amorphous Hf73Al27 oxide was studied in r2SCAN+rVV10 (remark: a learned potential made the glass), where its high-frequency relative permittivity (ε_∞) equals 4.04 and its ε(0) equals 16.9.
Within r2SCAN+rVV10, (In0.67Ga0.17Al0.16)2O3 glass (remark: a learned potential made the glass) is found to have a high-frequency relative permittivity (ε_∞) of 4.05 and an ε(0) of 14.1.